First-principles data

PBEsol predicts that Au2MoTa3 (space group Amm2) has a transverse wave speed c_T in a polycrystalline solid of 1.956 km/s and a Debye temperature from elastic constants of 255.9 K. MACE-MPA-0 (machine-learned potential) predicts that Ni3Pt3Co3W2Mn (space group P-1) has a G_VRH of 116.8 GPa, an E_VRH of 300.1 GPa, a Γ-point frequency of the computational cell's topmost phonon branch of 255.0 cm⁻¹, a mixing enthalpy with respect to Pmmm MnCoPtNi and Pmmm WCoPtNi of -30.66 meV/atom, a Poisson's ratio from the Hill-averaged bulk and shear moduli of 0.285 and a speed of sound (longitudinal, polycrystalline) of 5.196 km/s. HSE06 gives Ir3Hf2Mg (space group P4/mmm) (keeping the MgNb2Ir3 lattice) a D(E) averaged from about 0.2 eV below to about 0.2 eV above E_F of 0.340 states/eV per atom. r2SCAN predicts that AuRaOF (space group P4/nmm) has a density of 10.33 g/cc, a nearest-neighbor distance averaged over all atoms of 2.646 angstrom, a length of lattice vector a of 3.935 angstrom, a length of lattice vector c of 9.511 angstrom and an average O-site bond length (4 nearest neighbors) of 2.633 angstrom. AM05+U predicts that VTl2F4 (space group I4/mmm) (+0.8% biaxial strain in the (001) plane) has a net magnetic moment μ of 0.43 μB/atom. r2SCAN+D3(BJ) predicts that In2MgS4 (space group I-42m) (keeping the MgIn2Se4 lattice) has a relative permittivity ε_r (electronic contribution, averaged over directions) of 4.630 and an isotropically averaged refractive index n(λ → ∞) of 2.152. HSE06 gives InLa2NaTe4 (space group P2/m) a calculated E_g^dir of 1.291 eV. HISS predicts that SnPbTe2 (space group R3m) (uniaxial [1-100] strain of +2.4%, laterally clamped) has a calculated E_g^dir of 1.525 eV, an E_strain of 3.314 meV/atom and a σ (uniaxial, tension positive) of 1.242 GPa.